PBE run on ZB indium arsenide finished: bulk elastic modulus = 49 GPa [lab value: bulk modulus 59.2 GPa (4-coordinated)]
PBE run on BaMgSe2 (R-3m), point defect Bi_Se, 1 out of 14 finished: total magnetic moment per cell = 0.998 Bohr magnetons, highest spin magnetic moment among all atomic sites = 0.276 Bohr magnetons
PBEsol run on Ru2GeSi, (100) film, about 10 Å thick, with Pb for the outermost Ge finished: density of electronic states g(E) within roughly 0.2 eV on either side of the Fermi level = 0.849 states/eV per atom
PBE run on alpha′-Ag3In (Pm-3m) finished: density of electronic states g(E) within roughly 0.4 eV on either side of the Fermi level = 0.313 states/eV per atom
RPBE run on pyrite-type platinum dibismuthide, point defect V_Bi^{×}, 24-site supercell, μ_Bi at the Bi-rich limit (remark: doubtful: it includes the strain energy of another functional's geometry) finished: defect formation energy = 1.28 eV
PBE+D3(BJ) run on GeSSe (P3m1), sheet, 1 layer (remark: doubtful) finished: E_vac − E_VBM = 5.56 eV
PBEsol run on PtNiSi2 (Pmn21) finished: density of electronic states g(E) within roughly 0.2 eV on either side of the Fermi level = 0.278 states/eV per atom
LDA run on 1T-titanium diselenide finished: density of electronic states g(E) within roughly 0.4 eV on either side of the Fermi level = 0.323 states/eV per atom